Computed values

Within rev-vdW-DF2, Si_W+V_S defect complex in free-standing 2H-WS2 single layer (remark: a lower bound, as the guest's own compounds aren't counted; not checked against measurements) is found to have a neutral-state formation energy, W-rich, relative to Si in the cubic diamond structure (Fd-3m) of 4.32 eV and a neutral-state formation energy, S-rich, relative to Si in the cubic diamond structure (Fd-3m) of 3.08 eV. Within HSE06 on r²SCAN geometries, a Zn atom (bonded to 4 O; 3.08 Å from the defect) at interstitial H (charge +1; as a hydroxyl; nearest metals Ga at 2.2 Å, Ga at 2.4 Å, Zn at 2.5 Å, Zn at 2.7 Å and Zn at 2.9 Å) in non-crystalline Ga-Zn oxide of metal composition Ga:Zn = 1:2 (remark: such values missed their lab check; a learned potential made the glass) is found to have a ⁶⁷Zn C_Q of 21.9 MHz. Within r²SCAN+rVV10, vacancy-compensated Ce-doped ZnO in the layered hexagonal phase, kept flat, with 2.08% Ce and 2.08% vacancies per cation site (fully relaxed, single Zn46CeO48 SQS) is found to have an effective CN of Zn of 4.4, a mean bond distance of Zn to its bonded neighbours of 2.020 angstrom, an effective CN of Ce of 3.9, a mean bond distance of Ce to its bonded neighbours of 2.166 angstrom, an effective CN of O of 4.3 and a mean bond distance of O to its bonded neighbours of 2.023 angstrom. Within non-spin-polarized r²SCAN+rVV10//rev-vdW-DF2 in VASP, the reaction CHNH* → HCN* + H* on η2-CuAl(001) (remark: the same calculation in rev-vdW-DF2 missed its lab check; these minima needn't be the lowest) is found to have a forward Eb with the local minimum just ahead of the TS on the path as initial state of 1.876 eV and a reverse barrier from the local minimum just after the transition state of 0.662 eV. polar orthorhombic (Pca21) HfO2 with Be on 3.12% of the cation sites and compensating vacancies on 1.56% of the O sites ((001) film, εxx = εyy = +2%, single SQS cell (Hf31BeO63), lowest unconstrained switching pathway found, 32 f.u. switched) was studied in r²SCAN (remark: not checked against measurements; the path passes a structure below both polar states), where its ferroelectric switching barrier equals 15.6 meV per formula unit. thermal ALD of CuAl2 on Al/Cu-terminated θ-CuAl2(101) from Cu(hfac)(cod), then Al(N(CH3)2)3, then H2 (doses: 10 Pa for 2 s then 100 Pa for 10 s then 100 Pa for 10 s, with 5 s purges, cod: 1,5-cyclooctadiene, hfac: hexafluoroacetylacetonate) was studied in a mean-field microkinetic model on r²SCAN+rVV10//rev-vdW-DF2 (worse than guessing on published processes) (remark: this model missed its lab check; the precursor already loosens a ligand as it lands; the model has no sink for the precursor's carbon, so any that stays limits growth; saturation is unsure, as dense layers rebuild the surface; the cycles deposit an excess of the co-reactant's metal, with solid Al2O3 favoured; the co-reactant alone keeps depositing its own metal), where its net Al growth per cycle at 300 °C equals 1.1 atoms/nm² and its net Cu growth per cycle at 300 °C equals 0.049 atoms/nm². the gas-phase protolysis Al(NH2)2Cl + NH3 → Al(NH2)3 + HCl was studied in ωB97X-D3(BJ), where its ΔSr(T = 298 K, P = 1 bar) equals -2.8 J/(mol K) and its change in zero-point energy on reaction equals -11.6 kJ mol⁻¹. Within harmonic transition-state theory on RPBE//rev-vdW-DF2, the decomposition of surface-bound O2 to 2 surface-bound oxygen atoms on Rh(111) already carrying 6.0 P per nm² (1.01 nm² of surface per periodic cell) (remark: no saddle, as the path falls straight to the products; may be too fast, as any rise to the separated fragments isn't counted; a reactant or product has no intact minimum) is found to have a lg(k_rev/s⁻¹) at 300 °C, site-normalised, unit coverages of -19.5. the Fe_4 cluster on a 1T-PtSe2 monolayer (energetically preferred 3D or upright adsorption geometry) was studied in r²SCAN+rVV10, where its shortest Fe-Fe internuclear distance in the cluster equals 2.29 angstrom, its shortest bond length to surface Se equals 2.35 angstrom, its sum of the Bader charges of the cluster atoms equals 1.57 e, its Hirshfeld net spin population N↑ − N↓ of the cluster equals 11.9 μB and its cluster–substrate binding energy excluding the relaxation of the detached cluster (positive = bound) equals 3.87 eV. the gas-phase protolysis SnClI3 + HI → SnI4 + HCl was studied in PW6B95-D3(BJ)//ωB97X-D3(BJ) (remark: the same calculation in ωB97M-V missed its lab check on activation energies), where its activation enthalpy at 298 K relative to the separated reactants on the singlet surface equals 69.8 kJ mol⁻¹. An O atom (bonded to 2 In and 1 Ga; 3.97 Å from the defect) at an O vacancy (charge 0; the missing O was bonded to 2 In and 2 Ga; nearest metals In at 1.9 Å, Ga at 1.9 Å, Ga at 2.4 Å, In at 2.4 Å and In at 3.6 Å) in amorphous indium gallium zinc oxide with an atomic ratio of In:Ga:Zn = 2:3:1 was studied in LAK on r²SCAN geometries (remark: such values missed their lab check; a learned potential made the glass), where its ¹⁷O quadrupole coupling C_Q (eQV_zz/h) equals 3.57 MHz. The reaction O-H* + O-Ga(OH)2* → (O)2Ga(OH)* + H2O (condensation; following O-H* + GaMe3 → O-GaMe2* + CH4 and then O-GaMe2* + H2O → O-GaMe(OH)* + CH4 and then O-GaMe(OH)* + H2O → O-Ga(OH)2* + CH4; the grafted Ga is bonded to one O and one OH of the surface) on a-SiO2 at a surface coverage of 4.1 OH/nm² (calculated in a cell of 1.45 square nanometers) was studied in r²SCAN+rVV10 (remark: one patch of a glass that a learned potential made), where its ΔZPE‡ equals -0.08 eV and its ΔZPE of the reaction to the separated products equals -0.07 eV. Within r²SCAN, a Zn atom (bonded to 4 O; 3.89 Å from the defect) (the higher in shift of 2 such) at an O vacancy with one H 4.2 Å away (charge -1; as H on metal; the missing O was bonded to 1 In and 3 Zn; the metals nearest to the vacant site are Ga at 1.5 Å, In at 1.8 Å, Zn at 2.5 Å, Zn at 2.6 Å and Zn at 3.3 Å) in amorphous indium gallium zinc oxide with an atomic ratio of In:Ga:Zn = 1:1:4 (remark: not checked against measurements; a learned potential made the glass; metals trap two of the electrons, and in HSE06 such forms are almost never as stable as charge +1; without the cell's charged background, about 0.2 eV higher per unit of positive charge; with the core hole its sign may differ) is found to have an initial-state chemical shift of the Zn 1s binding energy from its mean in the defect-free film of 0.34 eV and an initial-state Zn 1s core-level binding energy shift relative to the same atom in the defect-free structure of -0.14 eV. Within r²SCAN, vacancy-mediated migration of Ge in niobium nitride [#187] (substituting for Nb, as a complex with a vacant Nb site) is found to have a QB(Ge, TS) from Bader charge analysis of 0.64 e, a μ(Ge) at the transition state of 0 μB, a saddle-point relaxation volume of 0.3 Å^3, a shortest Ge-N interatomic distance at the saddle point of 2.23 angstrom and a shortest Ge-Nb interatomic distance at the saddle point of 2.71 angstrom. Within r²SCAN with a full core hole, an O atom (neighbours Zn at 1.96 Å (which has 4 O), Zn at 2.09 Å (4 O), In at 2.18 Å (5 O), In at 2.20 Å (5 O)) in amorphous indium gallium zinc oxide with an atomic ratio of In:Ga:Zn = 2:1:2 (pristine, quenched model 5, 1 eV broadening, energies calibrated against the measured ZnO peak) (remark: such values missed their lab check; a learned potential made the glass) is found to have an O K-edge absorption threshold (taken at a cross-section of 0.25 Mb) of 531.58 eV, an O K-edge absorption centroid position in the 528–548 eV window of 538.26 eV, an O K-edge XANES peak energy (peak 1 of 3) of 533.6 eV, an energy of the 2nd of 3 maxima in the oxygen K-edge X-ray absorption spectrum of 535.7 eV and a photon energy at the 3rd of 3 O K-edge absorption maxima of 539.3 eV. Within r²SCAN, an O atom (bonded to 4 In; 3.38 Å from the defect) at interstitial H (charge -1; as a hydroxyl; nearest metals In at 2.7 Å, In at 2.8 Å, Zn at 2.9 Å, In at 3.2 Å and In at 3.3 Å) in amorphous In-Ga-Zn oxide (In:Ga:Zn = 10:1:1) (remark: such values missed their lab check; a learned potential made the glass; it may ionize in a larger cell; metals trap two of the electrons, and in HSE06 such forms are almost never as stable as charge +1) is found to have a ¹⁷O quadrupole coupling C_Q (eQV_zz/h) of -2.25 MHz and an EFG tensor asymmetry of 0.89. An ordered monolayer of the thiol C18H38S (R-SH → RS* + ½ H2, R = octadecyl) on clean RuAl(110) surface (Γ = 5.32 molecules nm⁻², 2/cell) was studied in r²SCAN+rVV10 on rev-vdW-DF2 geometries (remark: not checked against measurements; r2SCAN+rVV10's magnetism here may be an artefact), where its ΔE_rxn per molecule (vs uncoated surface + gas, negative if favourable) equals -3.52 eV and its Φ_bare equals 4.81 eV. The complex formed by a Ga substitutional on In and a Mo substitutional on In in bixbyite indium oxide (q = +2, S = 1/2, 6-fold and 6-fold coordinated In sites with mean O–In distances of 2.19 and 2.19 Å, approximate C1 symmetry) was studied in HSE06, where its net unpaired spin on all gallium atoms combined equals 0.00 electrons, its net unpaired spin on all indium atoms combined equals 0.03 electrons, its net unpaired spin on all molybdenum atoms combined equals 0.82 electrons and its net unpaired spin on all oxygen atoms combined equals 0.15 electrons. A Zn atom (bonded to 4 O at 1.90 to 2.12 Å) in amorphous indium gallium zinc oxide with an atomic ratio of In:Ga:Zn = 5:1:6 (melt-quench model no. 6, without defects) was studied in r²SCAN with semicore states (remark: such values missed their lab check; a learned potential made the glass), where its ⁶⁷Zn C_Q equals 28.7 MHz. The reaction WF5* → WF4* + F* (further dissociation; following WF6 → WF5* + F*; the grafted W is bonded to three N of the surface) on bare β-Si3N4(0001) (1.50 nm² cell) was studied in RPBE//r²SCAN+rVV10 (remark: not checked against measurements; the starting surface has a lower form), where its activation energy Ea equals 0.69 eV and its barrier for the reverse reaction equals 2.57 eV. a parallel bilayer of H-WTe2 on GaS sliding from AbbA BcB to AbbA CaC stacking (stacking notation starts at the bottom, capitals mark anions, common in-plane lattice imposed on the layers) was studied in r²SCAN+rVV10 (remark: not checked against measurements), where its in-plane lattice constant equals 3.559 angstrom, its GaS layer strain (biaxial) equals -0.49 %, its biaxial strain of the H-WTe2 layer equals 0.51 %, its change in the electrostatic potential step (top vacuum minus bottom vacuum) equals 53.3 mV, its half the magnitude of the change in 2D out-of-plane polarization on switching equals 0.236 pC/m and its interlayer binding energy (in AbbA CaC stacking) equals 18.17 meV/Å². Within r²SCAN ΔSCF on r²SCAN+rVV10 geometries, a C atom (in C5H13InNO; bonded to 2 H and 2 C) of the adsorbed product of the step O-InMe(dmp)* + H2O → O-In(OH)(dmp)* + CH4 (earlier: InMe2(dmp) binds at O-H and loses Me as CH4; dmp = 3-dimethylaminopropyl) on hydroxylated wurtzite ZnO(0001), with 5.6 bridging OH per nm² (coverage 0.92 per nm²) (remark: not checked against measurements; the slab has an unscreened polarization field; the product may have lower forms) is found to have a core-level C 1s binding-energy shift (relative to C bonded to 2 H and 2 C in gaseous InMe2(dmp)) of -1.65 eV, an initial-state part of the C 1s shift (relative to C bonded to 2 H and 2 C in gaseous InMe2(dmp)) of -0.79 eV and a final-state (screening) part of the C 1s shift (relative to C bonded to 2 H and 2 C in gaseous InMe2(dmp)) of -0.86 eV. Within rev-vdW-DF2//r²SCAN+rVV10, NH2 adsorbed on bare amorphous Al2O3 (coverage 0.90 per nm², intact) (remark: not checked against measurements; one small patch, and a learned potential made the glass) is found to have a binding energy to the surface (negative if bound) of -1.80 eV. Cu on Zr's site in monoclinic ZrO2 [P21/c] (net spin 1 μB at charge -2 and 0 μB at charge -3) was studied in HSE06 (remark: the host also self-traps holes; such values missed their lab check), where its spectral width of the emission at T = 0 K (h⁺ capture, initial q = -3) equals 0.53 eV.